Sc6AlN7 (space group C2/m), neutral Sc vacancy (site 3 of 3), 42-atom cell, from the pure elements
functional: DFT (r2SCAN)
defect formation energy: 9.94 eV

VIr<sub>6</sub>Rh (space group P4/mmm, #123), neutral vanadium antisite on the iridium site (next to 8 Ir, 2 Rh and 2 V), 32-atom supercell, referenced to the pure elements
functional: DFT (r2SCAN)
defect formation energy: -1.15 eV

MnPd<sub>3</sub> (space group P6<sub>3</sub>/mmc, #194), neutral Va<sub>Mn</sub> defect, 24-atom supercell, Mn-rich conditions
functional: DFT-PBEsol
defect formation energy: 2.14 eV

Y<sub>3</sub>Rh<sub>4</sub>In<sub>7</sub> (space group P-1, #2), neutral Y<sub>Rh</sub> defect (9-fold site), 28-atom supercell, referenced to the pure elements
functional: hybrid DFT (HSE06)
remark: doubtful: it includes the strain energy of another functional's geometry
defect formation energy: 2.17 eV

K<sub>2</sub>PbSSe (space group P-1, #2), neutral Va<sub>Se</sub> defect, 30-atom supercell, referenced to the pure elements
functional: SevenNet-0+D3(BJ) (machine-learned potential)
remark: doubtful: it relaxed to a cell whose proportions differ from the given one's by over 8%
defect formation energy: 1.43 eV

Rh2Pd7 (space group P-31m), neutral Rh-on-Pd antisite (next to 6 Pd and 6 Rh), 27-atom cell, Pd-rich
functional: PET-OMAD-S (machine-learned potential)
defect formation energy: -0.14 eV

Y<sub>2</sub>SnC (space group R-3m, #166), neutral H<sub>i</sub> defect, 28-atom supercell, referenced to the pure elements
functional: SCAN+rVV10
remark: doubtful: it includes the strain energy of another functional's geometry
defect formation energy: -0.32 eV

MgScPdNi (space group F-43m, #216), neutral Pd<sub>Sc</sub> defect, 32-atom supercell, referenced to the pure elements
functional: DFT (r2SCAN)
defect formation energy: 0.99 eV

HfZrCN (space group P3m1, #156), neutral Va<sub>C</sub> defect (site 2 of 3), 36-atom supercell, referenced to the pure elements
functional: DFT-PBEsol
defect formation energy: 1.66 eV

InGa<sub>5</sub>As<sub>3</sub>Sb<sub>3</sub> (space group Pm, #6), neutral In<sub>As</sub> defect (site 3 of 3), 24-atom supercell, referenced to the pure elements
functional: r²SCAN+SOC
remark: doubtful: it includes the strain energy of another functional's geometry
defect formation energy: 1.70 eV

Y3Zr3TaN8 (space group R-3m), neutral Ta-on-Zr antisite, 30-atom cell, from the pure elements
functional: OFR2
remark: doubtful: it includes the strain energy of another functional's geometry
defect formation energy: 1.62 eV

Cs<sub>2</sub>SeS<sub>2</sub> (space group Cmc2<sub>1</sub>, #36), neutral Va<sub>Se</sub> defect, 40-atom supercell, referenced to the pure elements
functional: PET-OMat-S (machine-learned potential)
defect formation energy: 0.78 eV

ordered Mg<sub>2</sub>Sn<sub>0.5</sub>Si<sub>0.5</sub>O<sub>4</sub> (space group C2/m, #12), neutral Sn<sub>Mg</sub> defect (4-fold site), 28-atom supercell, referenced to the pure elements
functional: optB88-vdW
remark: doubtful: it includes the strain energy of another functional's geometry
defect formation energy: 5.12 eV

Pt3B (space group P2221), neutral H interstitial, 32-atom cell, Pt-rich
functional: PET-OMAD-S (machine-learned potential)
defect formation energy: -0.01 eV

Sr3Zn2Sn2 (space group Immm), neutral Sn interstitial, 35-atom cell, from the pure elements
functional: DFT (r2SCAN)
defect formation energy: 0.39 eV

Nb<sub>2</sub>Co<sub>12</sub>P<sub>7</sub> (space group P-6, #174), neutral Co<sub>P</sub> defect (next to 9 Co), 42-atom supercell, referenced to the pure elements
functional: DFT-PBEsol
defect formation energy: 3.09 eV

PtAu<sub>2</sub>Zn (space group I-4m2, #119), neutral Pt<sub>Au</sub> defect (site 2 of 2), 32-atom supercell, referenced to the pure elements
functional: DFT-PBEsol
defect formation energy: -0.03 eV

Y5Sc3Sb8 (space group R-3m), neutral Sb vacancy (next to 2 Sc and 4 Y), 32-atom cell, from the pure elements
functional: SCAN+rVV10
remark: doubtful: it includes the strain energy of another functional's geometry
defect formation energy: 3.27 eV

Sc2NiAl8 (space group P4/mmm), neutral Ni-on-Sc antisite, 44-atom cell, from the pure elements
functional: DFT (r2SCAN)
defect formation energy: 2.02 eV

Sr<sub>14</sub>CaMg (space group P4/mmm, #123), neutral Mg<sub>Sr</sub> defect (site 3 of 5), 32-atom supercell, referenced to the pure elements
functional: DFT-PBEsol
defect formation energy: 0.12 eV

Mg2ScZn (space group P4mm), neutral Zn-on-Mg antisite (12-fold site), 32-atom cell, from the pure elements
functional: hybrid DFT (HSE06)
remark: doubtful: it includes the strain energy of another functional's geometry
defect formation energy: -0.16 eV

Ca2TeO5 (space group C2/c), neutral Te-on-Ca antisite, 32-atom cell, from the pure elements
functional: hybrid DFT (HSE06)
remark: doubtful: it includes the strain energy of another functional's geometry
defect formation energy: 6.64 eV

SrGaSi (space group I4<sub>1</sub>md, #109), neutral Va<sub>Sr</sub> defect, 30-atom supercell, referenced to the pure elements
functional: hybrid DFT (HSE06)
remark: doubtful: it includes the strain energy of another functional's geometry
defect formation energy: 2.81 eV

Ag12InSn3 (space group P4/mmm), neutral Sn interstitial, 32-atom cell, from the pure elements
functional: DFT (LDA)
remark: doubtful: it includes the strain energy of another functional's geometry
defect formation energy: 1.57 eV

In4PAsSb2 (space group I-42m), neutral Sb vacancy, 32-atom cell, from the pure elements
functional: PET-OMat-S+D3(BJ) (machine-learned potential)
defect formation energy: 1.97 eV

Sc<sub>5</sub>Pd<sub>4</sub>Au (space group P4/mmm, #123), neutral Va<sub>Pd</sub> defect (site 1 of 2), 40-atom supercell, referenced to the pure elements
functional: DFT-PBEsol
remark: doubtful
defect formation energy: 2.19 eV

TiWP2 (space group P-3m1), neutral Ti interstitial, 36-atom cell, from the pure elements
functional: rVV10
remark: doubtful: it includes the strain energy of another functional's geometry
defect formation energy: 4.00 eV

PbSi<sub>2</sub>C<sub>3</sub> (space group P3m1, #156), neutral Va<sub>C</sub> defect (site 3 of 6), 36-atom supercell, referenced to the pure elements
functional: vdW-DF-C09
remark: doubtful: it includes the strain energy of another functional's geometry
defect formation energy: -1.60 eV

MgSc<sub>2</sub>Au<sub>4</sub>Al (space group R-3m, #166), neutral Va<sub>Sc</sub> defect, 32-atom supercell, referenced to the pure elements
functional: DFT (r2SCAN)
defect formation energy: 2.68 eV

VMo2NbS8 (space group Cm), neutral S-on-Mo antisite (site 2 of 2), 24-atom cell, from the pure elements
functional: vdW-DF-C09
remark: doubtful: it includes the strain energy of another functional's geometry
defect formation energy: 4.39 eV

Sc<sub>2</sub>Zr<sub>2</sub>Ag (space group I4/mmm, #139), neutral Va<sub>Ag</sub> defect, 25-atom supercell, referenced to the pure elements
functional: MS-B86bl
remark: doubtful: it includes the strain energy of another functional's geometry
defect formation energy: 1.35 eV

ordered In<sub>0.125</sub>Ga<sub>0.875</sub>P<sub>0.25</sub>As<sub>0.75</sub> (space group Cmm2, #35), neutral Va<sub>As</sub> defect (site 2 of 3), 32-atom supercell, referenced to the pure elements
functional: MACE-MPA-0 (machine-learned potential)
defect formation energy: 2.14 eV